Compound & Symmetry & System & Method & Result \\
\hline
Mg$_2$ZnAs$_2$ & P3m1, #156 & (0001) biaxial strain, ε = -0.75% & HSE12s & calculated band gap 1.2 eV \\
L12 AuNi$_3$ & - & - & HSE06 & density of states within about 0.2 eV of the Fermi level 0.627 states/eV per atom; spin polarisation near the Fermi level -55.75 %; largest spin moment on one atom 0.884 μB \\
Li2SnF6 & P-31m & - & revTPSS & volume 11 Å³ per atom \\
InAlO3 & R3m & +0.5% uniaxial strain along [11-20] & PBEsol & volume 11 Å³ per atom \\
ordered Hf$_{0.75}$Zr$_{0.25}$ & Pmm2, #25 & - & optB88-vdW & density of states within about 0.2 eV of the Fermi level 0.888 states/eV per atom; mean Fermi velocity 3.192 10⁵ m/s \\
WMnCoGa & I4/mmm, #139 & - & PBEsol & formation energy -0.1 eV per atom \\
IrNi$_4$ & I4/m, #87 & - & PBEsol & volume 11 Å³ per atom \\
ordered Cd$_{0.25}$Zn$_{0.75}$Se$_{0.25}$Te$_{0.75}$ & Amm2, #38 & - & PET-MAD-S 1.6 (machine-learned potential) & volume 29 Å³ per atom \\
Ta$_2$AlC & R$\bar{3}$m, #166 & - & r²SCAN & density of states within about 0.2 eV of the Fermi level 0.656 states/eV per atom; mean Fermi velocity 4.210 10⁵ m/s; Drude plasma energy (mean over directions) 5.274 eV; Drude plasma energy (in the basal plane) 5.378 eV; Drude plasma energy (along c) 5.058 eV; resistivity times mean free path, ρλ (mean over directions) 9.144 10⁻¹⁶ Ω m² \\
TiTaRuAl$_5$ & P4/mmm, #123 & - & HLE17 & density of states within about 0.2 eV of the Fermi level 0.704 states/eV per atom \\
CaScCu2Ga2 & P-3m1 & - & r²SCAN & lattice constant a 4.300 Å; lattice constant c 6.930 Å; density 5.261 g/cm³; mean distance to the nearest neighbour 2.664 Å \\
ScRhGa & P$\bar{6}$m2, #187 & - & mBEEF & density of states within about 0.2 eV of the Fermi level 0.609 states/eV per atom; mean Fermi velocity 4.796 10⁵ m/s \\